Simulation summary

Calculations on the S(O)-Zr(Hf) associate in m-hafnium oxide (charge -1, spin 1/2, on the O site with 3 Hf at a mean 2.08 Å, about C1 symmetry, nucleus: Hf with 7 O at 2.05 to 2.26 Å, 5.6 Å from the atom with the most spin) with PBEsol on HSE06 geometries yield a net spin on the atom (in its Voronoi cell) of 0.005 electrons.
With PBEsol on HSE06 geometries, we obtain for the S(Si)-Se(Si) associate in silicon-I (charge +1, spin 1/2, about C3v symmetry, nucleus: Si with 4 Si at 2.35 to 2.36 Å, 4.62 Å from the atom with the most spin, mean of 3 alike) (remark: probably depends on the cell's size; sensitive to the k-mesh) a net spin on the atom (in its Voronoi cell) of 0.006 electrons.
With PBEsol on HSE06 geometries, we obtain for B on C's site next to N on C's site in 3C-SiC in F-43m (3C polytype, charge +1, spin 1/2, about Cs symmetry, nucleus: Si with 4 C at 1.88 to 1.90 Å, 4.76 Å from the atom with the most spin, mean of 2 alike) a net spin on the atom (in its Voronoi cell) of 0.011 electrons.
With DD-PBE0 on HSE06 geometries, we obtain for S on As's site next to a vacancy of Ga in zinc-blende GaAs in F-43m (charge 0, spin 1, about Cs symmetry, nucleus: Ga with 4 As at 2.46 to 2.48 Å, 4.5 Å from the atom with the most spin, mean of 2 alike) (remark: the ground state is unsure) a net spin on the atom (in its Voronoi cell) of 0.033 electrons.